First-principles data

According to rev-vdW-DF2, a two-dimensional crystal of WMoS₂Se₂ in Pm, #6 (2-layer stack) (remark: doubtful) has an E_vac − E_VBM of 4.74 eV.